r²SCAN predicts that ScSe2 [C2/m] has a theoretical Eg of 1.38 eV.
HSE06 predicts that MnLa3O7 [Cmcm] has a theoretical Eg of 0.00 eV.
HSE06 predicts that Ga2ZnGeP4 [I-4] has a theoretical Eg of 1.69 eV.
GGA-PBEsol gives Th5Sn3B [P63/mcm] a theoretical Eg of 0.00 eV.